Task: estimate the DD-PBE0 result for a H2_i molecule in a-In-Ga-Zn-O at an In:Ga:Zn atomic ratio of 5:1:6 (mean of sites neighboring voids, εF at the CBM, chemical potential set by H2 gas) (remark: a learned potential made the glass; not checked against measurements).
Answer: formation energy (charge 0, where H2 stays whole) 0.26 eV

Task: estimate the rev-vdW-DF2 result for Ru(10-11) with adsorbed CH3NC(CH2)NCH2 (remark: this method missed its lab check).
Answer: formation energy (against CH4(g), NH3(g) and H2(g)) 2.95 eV

Q: What does r²SCAN+rVV10//rev-vdW-DF2 give for SiHN(CH3)2 on MnP-type RhSi(011), Si-terminated, in the b < a < c axis setting (remark: the same calculation in rev-vdW-DF2 missed its lab check)?
A: The formation energy (against CH4(g), NH3(g), SiH4(g) and H2(g)) is -0.30 eV.

Task: estimate the rev-vdW-DF2 result for OH adsorbed on Mo(110) precovered with 10.7 F per nm² (1.12 nm² cell) (remark: this method missed its lab check on clean surfaces; the layer has a lower arrangement that the search missed).
Answer: formation energy (against H2O(g) and H2(g)) -1.34 eV and change in adsorption energy from the clean surface (positive if weaker) 0.08 eV

Task: estimate the HISS result for an O vacancy near the interface of amorphous HfO2 on amorphous InGa3Zn2O8 (1.0 Å into the amorphous HfO2 from interface 1, at a site bonded to 3 Hf, Fermi level at the VBM of amorphous InGa3Zn2O8, against O2 molecules) (remark: one site in one model; not checked against measurements).
Answer: formation energy (charge +1) 2.23 eV and formation energy (charge 0) 6.83 eV

Q: What does r²SCAN+rVV10//rev-vdW-DF2 give for Ir(211) with adsorbed CCH2CH2CHCCH2CHC (remark: the same calculation in rev-vdW-DF2 missed its lab check)?
A: The formation energy (against CH4(g) and H2(g)) is 6.49 eV.

Q: What does HSE06 (relaxed in HSE06) give for O interstitial in low-density amorphous InGaZnO4 (4.75 g/cm³) (at a site where it rests at charge 0 as a peroxide ion, with O bonded to Ga at 1.86 Å, and O bonded to Zn at 1.97 Å, In at 2.14 Å, Fermi level at the conduction band minimum, against ½O2) (remark: a learned potential made the glass; not checked against measurements, and a related check on crystals missed; one site in one model)?
A: The formation energy (charge 0) is 0.87 eV, the formation energy (charge -1) is 0.27 eV and the formation energy (charge -2) is -1.04 eV.

Q: What does rev-vdW-DF2 give for CH3CH on the Mo/Si-terminated (110) surface of tetragonal MoSi2 (remark: this method missed its lab check)?
A: The formation energy (against CH4(g) and H2(g)) is 1.16 eV.